First-principles data

Task: estimate the rVV10 result for Ga4 Ir2 Sc1 [R$\bar{3}$m].
Answer: volume 16.9 Å³/atom

Task: estimate the DFT-LDA result for Ga1 In1 N3 Sc1 [P3m1] (under uniaxial strain of +1.5% in the [0001] direction, other dimensions fixed).
Answer: calculated smallest valence-to-conduction band gap at the same k-point 1.547 eV